Calculated properties

Calculations on scandium replacing calcium (Sc_Ca) in PtCaSi3 (I4mm, tetragonal) (substitution level 1/5) with r²SCAN yield a lattice constant a of 4.217 Å, a lattice constant c of 9.775 Å, a mean distance from the doped site to its 17 nearest neighbours of 3.225 Å and a change in volume per atom of -1.167 %.
Calculations on a two-dimensional crystal of NiFeS2 with GGA-PBE yield a lattice constant a of 3.673 Å, a mean distance to the nearest neighbour of 2.207 Å, a height between the outermost atoms of 2.450 Å, a mean distance from Fe to its 4 nearest neighbours of 2.207 Å and a mean distance from Ni to its 4 nearest neighbours of 2.207 Å.
With GGA-PBE, we obtain for oxygen replacing sulfur (O_S) in In2S3 (R-3c, rhombohedral) (substitution level 1/18) a lattice constant a of 6.607 Å, a lattice constant c of 17.72 Å, a mean distance from the doped site to its 4 nearest neighbours of 2.380 Å and a change in volume per atom of -2.557 %.
With r²SCAN, we obtain for Pb substituting for Ga (6-fold site) in InGaSb2 (Cm) (1 in 8) a lattice constant a of 6.593 Å, a lattice constant b of 5.645 Å, a lattice constant c of 11.21 Å, a mean distance from the doped site to its 6 nearest neighbours of 3.170 Å and a change in volume per atom of 1.956 %.
Calculations on niobium replacing hafnium (Nb_Hf) (4-fold site) in Hf3Ge2 (P4/mbm, tetragonal) (substitution level 1/18) with GGA-PBE yield a lattice constant a of 7.125 Å, a lattice constant c of 3.709 Å, a mean distance from the doped site to its 4 nearest neighbours of 2.782 Å and a change in volume per atom of -0.655 %.
Calculations on silver replacing zinc (Ag_Zn) in Al4ZnNi (I422, tetragonal) (substitution level 1/4) with GGA-PBEsol yield a lattice constant a of 6.060 Å, a lattice constant c of 4.828 Å, a mean distance from the doped site to its 10 nearest neighbours of 2.581 Å and a change in volume per atom of 1.413 %.
With GGA-PBEsol, we obtain for a two-dimensional crystal of NbSSe a lattice constant a of 3.361 Å and a height between the outermost atoms of 3.226 Å.
With GGA-PBEsol, we obtain for ordered Cs0.5Rb0.5H (R-3m, rhombohedral) a lattice constant a of 4.284 Å, a lattice constant c of 21.16 Å, a density of 3.264 g/cm³, a mean distance to the nearest neighbour of 3.010 Å and a shortest distance between two atoms of 2.981 Å.
Calculations on TiSnS4 (P-3m1) with PBE+D3(BJ) yield a lattice constant a of 3.530 Å and a lattice constant c of 11.33 Å.
Calculations on bromine replacing selenium (Br_Se) (site 4 of 4) in ZnMg5Se6 (Cmmm, orthorhombic) (16.7% Br-doped) with GGA-PBE yield a lattice constant a of 5.483 Å, a lattice constant b of 16.90 Å, a lattice constant c of 5.545 Å, a mean distance from the doped site to its 6 nearest neighbours of 2.845 Å and a change in volume per atom of 3.853 %.
Calculations on germanium replacing silicon (Ge_Si) in fluorite-type CoSi2 (Fm-3m, cubic) (substitution level 1/16) with GGA-PBEsol yield a lattice constant a of 5.329 Å, a mean distance from the doped site to its 4 nearest neighbours of 2.335 Å and a change in volume per atom of 0.887 %.
Calculations on germanium replacing boron (Ge_B) in MgNaBO3 (C2/c, monoclinic) (16.7% Ge-doped) with r²SCAN yield a lattice constant a of 5.100 Å, a lattice constant b of 8.875 Å, a lattice constant c of 5.541 Å, a mean distance from the doped site to its 3 nearest neighbours of 1.747 Å and a change in volume per atom of 4.905 %.
Calculations on antimony replacing tungsten (Sb_W) in WHfO4 (Cmmm, orthorhombic) (biaxial ε∥ = -1% on (001) ≡ {001}_tet, 12.5% Sb) with GGA-PBE yield a lattice constant a of 6.759 Å, a lattice constant b of 6.931 Å, a lattice constant c of 3.136 Å, a mean distance from the doped site to its 6 nearest neighbours of 2.257 Å and a change in volume per atom of 1.040 %.
Calculations on Te substituting for Se in zinc-blende CdSe (F-43m) (1 in 16) with GGA-PBEsol yield a lattice constant a of 6.115 Å, a mean distance from the doped site to its 4 nearest neighbours of 2.779 Å and a change in volume per atom of 1.214 %.
Calculations on Pt3S2Se4 (C2/m) with GGA-PBEsol yield a lattice constant a of 6.405 Å, a lattice constant b of 11.08 Å, a lattice constant c of 4.848 Å, a density of 9.315 g/cm³, a mean distance to the nearest neighbour of 2.448 Å and a β of the conventional cell of 90.13 °.
Calculations on Ag substituting for Ge in α-PbO2-type GeO2 (Pbcn) (1 in 8) with GGA-PBEsol yield a lattice constant a of 4.358 Å, a lattice constant b of 5.420 Å, a lattice constant c of 4.831 Å, a mean distance from the doped site to its 6 nearest neighbours of 2.038 Å and a change in volume per atom of 3.318 %.
With GGA-PBEsol, we obtain for gallium replacing silicon (Ga_Si) (site 4 of 5) in ordered Si0.5Ge0.5 (Cm, monoclinic) (substitution level 1/15) a lattice constant a of 6.832 Å, a lattice constant b of 3.948 Å, a lattice constant c of 16.15 Å, a mean distance from the doped site to its 4 nearest neighbours of 2.423 Å and a change in volume per atom of 0.526 %.
With GGA-PBEsol, we obtain for HgTe (I-4m2) a lattice constant a of 5.873 Å, a lattice constant c of 3.081 Å, a density of 10.26 g/cm³, a mean distance to the nearest neighbour of 3.036 Å and a shortest distance between two atoms of 3.036 Å. Experimentally, HgTe (zincblende, F-43m) has a density of 8.08 g/cm³.
Calculations on GaIn3Se2S2 (R3m, rhombohedral) with PBE+D3(BJ) yield a lattice constant a of 3.889 Å and a lattice constant c of 48.49 Å.
With GGA-PBEsol, we obtain for a thin (11-20)-oriented layer of CaSi2 (≈8-Å-thick layer) a lattice constant a of 4.793 Å, a lattice constant b of 6.711 Å, a mean distance to the nearest neighbour of 2.624 Å and a height between the outermost atoms of 6.316 Å.
Calculations on phosphorus replacing sulfur (P_S) in ordered MoS0.5Se1.5 (P-6m2, hexagonal) (substitution level 1/6) with PBE+D3(BJ) yield a lattice constant a of 3.253 Å, a lattice constant c of 24.77 Å, a mean distance from the doped site to its 3 nearest neighbours of 2.440 Å and a change in volume per atom of -0.898 %.
Calculations on In4PN3 (P-43m) with r²SCAN yield a lattice constant a of 5.229 Å.
With PBE+D3(BJ), we obtain for InGaSeTe (Cm) a lattice constant a of 16.79 Å, a lattice constant b of 4.056 Å, a lattice constant c of 6.962 Å, a density of 5.511 g/cm³, a mean distance to the nearest neighbour of 2.619 Å and a β of the conventional cell of 96.30 °.
Calculations on ordered ZnS0.875Se0.125 (Pm, monoclinic) with GGA-PBE yield a lattice constant a of 6.698 Å, a lattice constant b of 3.867 Å, a lattice constant c of 12.69 Å and a β of the conventional cell of 90.00 °.